Calculated properties

At the r2SCAN+rVV10 level, KCdHfF7 (Cmcm) shows a magnetic moment of 0.00 μ_B/atom.
According to DFT (r2SCAN), the Na-Li-Bi compound Na5LiBi3 (Ama2) has a magnetic moment of 0.00 μ_B/atom.
According to hybrid DFT (HSE06), LiGeN2 (Pna21) has a magnetic moment of 0.25 μ_B/atom.
According to hybrid DFT (HSE06), the magnesium tungsten oxide MgWO4 (P63mc) has a magnetic moment of 0.00 μ_B/atom.